[r2SCAN meta-GGA] Zn24Se6S17 (Pm, No. 6): volume per atom = 20.3 Å³/atom